First-principles data

N vacancy near the Si3N4/polar-GaN interfaces, 1.2 Å into amorphous Si3N4 from interface 1 (Ga face, (0001), of GaN) / DFT-HSE06 (remark: one site in one model; the glass itself may hold the carrier; this method missed its lab check) / transition level above valence band of GaN (+3/+1) 0.86 eV
interstitial O near the interface of HfO2 on GaN(0001), 5.4 Å into the GaN from interface 2, the N face, (000-1), of GaN against HfO2, bonded to 4 Ga at charge +2, bonded to 2 Ga + 1 N at charge 0 / DFT-r2SCAN (remark: one site in one model; a metastable level in HSE06; includes a wider rearrangement of the stack; the defect moves or rebonds away from this site; the same calculation in HSE06 missed its lab check) / transition level above valence band of GaN (+2/+1) 1.00 eV / transition level above valence band of GaN (+1/0) 0.81 eV
C_N defect near the interface of SiO2 with the polar faces of GaN, Ga-face GaN(0001)/SiO2, interface no. 1, 3.9 Å on the GaN side / DFT-r2SCAN (remark: one site in one model; the same calculation in HSE06 missed its lab check) / transition level above valence band of GaN (0/-1) 0.49 eV